Computed values

Task: estimate the r²SCAN result for an O vacancy with added 2 F near the interface of amorphous HfO2 on amorphous InGaZnO4 (2.0 Å into the amorphous InGaZnO4 from interface 2) (remark: one site in one model; a nearby site is lower; a lower state of another sort isn't counted; a lower structure may be missing; not checked against measurements).
Answer: E_bind (>0 if bound) with respect to 2 separate F_i at 5.0 Å inside a-InGaZnO₄, E_F at the a-InGaZnO₄ conduction-band minimum 1.56 eV